Zr2NiAl8 (space group P4/mmm) | HSE | bulk elastic modulus 114 GPa